Simulation summary

Nb4Zr4AgBa4K3O24 in P-43m was studied in r2SCAN, where its net magnetic moment equals 0.0 μB per atom.